Computed values

formula  method  remark  result
SrMg(111)/InGa3N4(010) [wurtzite (11-20)] junction  r²SCAN+rVV10  this method failed a lab check: work of separation  work of separation W_sep 2.08 J m-2
CuAl2(101)/MgF2(100) junction  r²SCAN+rVV10  -  d_min (film–substrate) 1.84 Å; interface dipole potential step ΔV 0.380 eV